First-principles data

compound	space group	case	method	remark	result
amorphous Ga2O3	-	reaction Ga-O + H2S → Ga-SH + H-O of one molecule with one Ga-O bond, at one 1.91 Å bond picked for a low transition state, with the attacked Ga bonded to 5 O, and the leaving O to 3 Ga at angles of 120° and 121° to the bond	r2SCAN+rVV10	a learned potential made the glass	ZPE correction to the energy of the reactant complex (relative to the isolated molecule and pristine glass) 0.11 eV
indium gallium oxide (amorphous, 3 In per 1 Ga)	-	In atom (bonded to 6 O; 3.95 Å from the defect) at an O vacancy holding one H (charge +1; as H on metal; the missing O was bonded to 3 In and 1 Ga; nearest metals In at 2.0 Å, In at 2.4 Å, Ga at 2.5 Å, In at 2.6 Å and In at 2.8 Å)	HSE06 on r2SCAN geometries	such values missed their lab check, which had only other elements; a learned potential made the glass; includes a lasting rearrangement of the glass; the sign means little, as η is near 1	¹¹⁵In NQCC (C_Q) 194 MHz
m-HfO2	-	Mo at an interstitial site, Δμi = 0 for all elements, relative to the elemental phases	HSE06	a lower state may be missing; a hybrid suits this metal reservoir poorly; not checked against measurements	formation energy at the VBM for charge state -1 11.45 eV; formation energy at the VBM for charge state -2 16.84 eV
reaction Zr(C2H4)CpCl2* → ZrCpCl2* + C2H4* on Al-terminated D023-ZrAl3(110)	-	-	harmonic transition-state theory on r2SCAN+rVV10//rev-vdW-DF2	the same calculation in rev-vdW-DF2 missed its lab check on barriers	log10 of the forward rate coefficient in s⁻¹ at 200 °C 11.5; log10 of the forward rate coefficient in s⁻¹ at 300 °C 11.7; log10 of the forward rate coefficient in s⁻¹ at 400 °C 11.8; log10 kb (s⁻¹ per site, unit coverages) at 300 °C 8.3
an adlayer of N(CH3)2 on Al-terminated NiAl(100)	-	1.0 nm² cell	rev-vdW-DF2	not checked against measurements	adsorbate formation energy, averaged over all adsorbates at 1.0/nm², with respect to CH4(g), NH3(g) and H2(g) 0.38 eV; adsorbate formation energy, averaged over all adsorbates at 2.0/nm², with respect to CH4(g), NH3(g) and H2(g) 0.39 eV; adsorbate formation energy, averaged over all adsorbates at 3.0/nm², with respect to CH4(g), NH3(g) and H2(g) 0.46 eV; adsorbate formation energy, averaged over all adsorbates at 4.0/nm², with respect to CH4(g), NH3(g) and H2(g) 0.53 eV; adsorbate formation energy, averaged over all adsorbates at 5.0/nm², with respect to CH4(g), NH3(g) and H2(g) 0.66 eV; adsorbate formation energy, averaged over all adsorbates at 6.0/nm², with respect to CH4(g), NH3(g) and H2(g) 1.15 eV
V_O–H pair near the amorphous SiO2/β-Ga2O3(-201) heterointerface	-	1.0 Å deep, β-Ga2O3 side of interface 1	HISS	one site in one model; the passivant doesn't stay bonded at the defect; an unsure charge correction; its depth differs with its charge; not checked against measurements	binding energy (positive if bound) relative to a free H atom (Fermi level at the VBM of β-Ga2O3) 6.21 eV; binding energy (positive if bound) relative to a free H atom (Fermi level at mid-gap of β-Ga2O3) 3.54 eV
In-Ga-Zn oxide (amorphous, 3:1:1 metal atomic ratio)	-	O atom (bonded to 2 In and 2 Zn at 1.88 to 2.22 Å), melt-quench model no. 7, without defects	r2SCAN	such values missed their lab check; a learned potential made the glass; the sign means little, as η is near 1	NQCC C_Q for ¹⁷O 2.89 MHz; ηQ 0.97
a regular Si-Si bond with added H near the interface of SiO2 on relaxed Si0.5Ge0.5(001)	-	0.7 Å into the Si0.5Ge0.5 from interface 2	HSE06	one site in one model	total spin magnetization in charge state +1 0.00 μ_B; shortest bond length of the H atom, to Si, charge state +1 1.649 Å; intrinsic atomic orbital (IAO) partial charge of H in charge state +1 -0.18 e
perovskite-phase BaZrO3 with Si occupying 1 of the Zr sites in 8 formula units	-	relaxed to zero stress, space group P1, pseudocubic a ≤ b ≤ c, monodomain at 0 K, strain clamped	PBEsol	the same calculation in r2SCAN+rVV10 missed its lab check; functionals disagree over twofold along one direction; functionals disagree on how polar it is; the cell is polar, so this may be a frozen ferroelectric's response; its symmetry isn't settled	directionally averaged static relative permittivity εr 66.7; εa(0) 72.9; b-axis static dielectric constant 63.6; zero-frequency relative permittivity for E ∥ c 63.5
polar orthorhombic (Pca21) HfO2 with Y on 12.5% of the cation sites and compensating vacancies on 3.12% of the O sites, with the dopants filling adjacent cation planes in turn, normal to the polar phase's b axis	-	Hf28Y4O62 cell, zero applied stress, homogeneous P reversal with polar → spacer and spacer → polar layer transformation	HSE06 on r2SCAN+rVV10 geometries	not checked against measurements	switching barrier Eb 56.0 meV per formula unit
α-cristobalite SiO2(101) surface with 4.9 single silanol groups per nm²	-	surface O atom (bonded to Si, and to Sb of the adsorbate; 0.4 Å below the adsorbate-free surface's top heavy atom) beside the adsorbed product of the step O-H* + SbCl3 → O-SbCl2* + HCl, 0.61 nm⁻² coverage	r2SCAN on r2SCAN+rVV10 geometries	the product may have lower forms	O Bader charge (ground state) -1.47 e
the gas-phase oxidative addition RhCp(CO) + H2S → RhHCp(SH)(CO)	-	-	PBE0-D3(BJ)//ωB97X-D3(BJ)	the same calculation in ωB97M-V missed its lab check on activation energies	ΔH‡(298 K) relative to separated reactants on the singlet surface -106.2 kJ mol⁻¹
HfO4Zr	Pc	Si substitutional on Hf adjacent to a Si substitutional on Hf, polar orthorhombic phase, Hf and Zr in alternate (001) planes, charge 0, C1 symmetry, local vibrational mode: the highest of 3 found about its light atoms, mostly of atoms other than the defect's Si and Si	r2SCAN	its lab check passed, but had no case like this; may lie within the host's longitudinal optical band	isotopic shift of the harmonic frequency on replacing both ²⁸Si atoms of the defect with ³⁰Si -1.4 cm⁻¹; Δω_harm (¹⁶O → ¹⁸O at an O site 1.71 Å from the defect Si) -22.2 cm⁻¹
In-Ga-Zn oxide (amorphous, 2:1:3 metal atomic ratio)	-	O atom (of a hydroxyl; neighbours Ga at 2.04 Å (which has 5 O), Zn at 2.17 Å (6 O), In at 2.36 Å (5 O); H at 0.972 Å; 0.97 Å from the defect) at interstitial H (charge +1; as a hydroxyl; nearest metals Ga at 2.5 Å, In at 2.5 Å, Ga at 2.8 Å, Zn at 2.9 Å and In at 2.9 Å)	HSE06 ΔSCF on r2SCAN geometries	a learned potential made the glass; without the cell's charged background, about 0.2 eV higher per unit of positive charge	O 1s XPS binding energy shift vs. the mean over O atoms in the defect-free film 1.59 eV
amorphous In-Ga-Zn oxide (In:Ga:Zn = 2:3:1)	-	O atom (bonded to 1 In and 2 Ga; 3.63 Å from the defect) at interstitial H (charge -1; as a hydroxyl; nearest metals Zn at 2.2 Å, In at 2.4 Å, In at 2.6 Å, In at 2.8 Å and Ga at 3.3 Å)	HSE06 on r2SCAN geometries	such values missed their lab check; a learned potential made the glass; metals trap two of the electrons, and in HSE06 such forms are almost never as stable as charge +1	NQCC C_Q for ¹⁷O 5.84 MHz
loss of one O atom from adsorbed HCHO to the Ru(0001) surface, leaving CH2* and O*, at a PF3 precoverage of 2.9 per nm²	-	1.02 nm² surface supercell	harmonic transition-state theory on rev-vdW-DF2	this method missed its lab check on clean surfaces' barriers	log10 of the forward rate coefficient in s⁻¹ at 200 °C 4.6; log10 of the forward rate coefficient in s⁻¹ at 300 °C 6.1; log10 of the forward rate coefficient in s⁻¹ at 400 °C 7.2; log10 kb (s⁻¹ per site, unit coverages) at 300 °C -3.8